{"compound": "(101)-oriented Li4IrO4 surface", "space_group": "I4/m, tetragonal", "system": "9.8 Å film", "method": "HSE06", "remark": "not the ground state; doubtful: two programs disagree under PBEsol", "max. atomic spin moment m_s [μB]": 1.540}
{"compound": "GeSc2Te4", "space_group": "R3m, rhombohedral", "method": "r2SCAN+rVV10", "density of electronic states g(E) within roughly 0.4 eV on either side of the Fermi level [states/eV per atom]": 0.200}
{"compound": "La4YAu5", "space_group": "P4/mmm", "system": "(110) surface, 7.8 Å film", "method": "PBEsol", "density of electronic states g(E) within roughly 0.2 eV on either side of the Fermi level [states/eV per atom]": 0.965}
{"compound": "Zr3Co2Ga4", "space_group": "P-6, hexagonal", "system": "iridium substitutional on cobalt (Ir_{Co}) (next to 3 Ga and 6 Zr), 1 in 6", "method": "LDA", "density of electronic states g(E) within roughly 0.4 eV on either side of the Fermi level [states/eV per atom]": 0.538}
{"compound": "Nb2MoSe6", "space_group": "C2/m", "method": "HSE06+D3(BJ)", "theoretical E_g [eV]": 0.0}
{"compound": "SrMoWS6", "space_group": "C2, monoclinic", "method": "r2SCAN", "mean atomic volume [Å³/atom]": 24}
{"compound": "In2BiTe", "space_group": "R-3m, rhombohedral", "system": "neutral interstitial bismuth (Bi_{i}), 28-atom cell", "method": "r2SCAN", "remark": "doubtful", "density of electronic states g(E) within roughly 0.4 eV on either side of the Fermi level [states/eV per atom]": 0.348}
{"compound": "Ti3Co", "space_group": "Imm2, orthorhombic", "method": "SevenNet-0 (machine-learned potential)", "remark": "doubtful: it relaxed to a cell whose proportions differ from the given one's by over 8%", "mean atomic volume [Å³/atom]": 15}
{"compound": "MnGaSi", "space_group": "I4/mmm, tetragonal", "system": "neutral oxygen in an interstitial position (O_{i}), 30-atom cell", "method": "PBEsol", "density of electronic states g(E) within roughly 0.4 eV on either side of the Fermi level [states/eV per atom]": 0.606}
{"compound": "MgSe", "space_group": "P42/mnm, tetragonal", "system": "bismuth substitutional on selenium (Bi_{Se}), 1 in 16", "method": "optB88-vdW", "total spin moment m_s of the cell [μB]": 0.999, "max. atomic spin moment m_s [μB]": 0.333}
{"compound": "(0001)-oriented Co3Al4 surface", "space_group": "R-3m, rhombohedral", "system": "19.2 Å film", "method": "HSE06", "density of electronic states g(E) within roughly 0.2 eV on either side of the Fermi level [states/eV per atom]": 0.508}
{"compound": "TaVMoRu", "space_group": "P4mm, tetragonal", "system": "neutral vanadium monovacancy (v_{V}), 32-atom cell, from the pure elements", "method": "PBEsol", "ΔE_f [eV]": 3.4}
{"compound": "Rb2MoCl4Br2", "space_group": "I4/mmm", "method": "LDA", "remark": "doubtful: it includes the strain energy of another functional's geometry", "E_f [eV/atom]": -1.6}
{"compound": "InAl2PSb2", "space_group": "P3m1, trigonal", "method": "LDA", "E_f [eV/atom]": -0.2}
{"compound": "RuSn2", "space_group": "I4/mcm, tetragonal", "system": "manganese substitutional on tin (Mn_{Sn}), 1 in 16", "method": "r2SCAN", "density of electronic states g(E) within roughly 0.4 eV on either side of the Fermi level [states/eV per atom]": 0.614, "spin polarization near the Fermi level [%]": 4.96, "total spin moment m_s of the cell [μB]": 3.62, "max. atomic spin moment m_s [μB]": 4.192}
{"compound": "Na2AgAsS4", "space_group": "Pmn21, orthorhombic", "method": "M08-HX", "remark": "doubtful", "optical extinction coefficient at a wavelength of 589 nm": 0.000}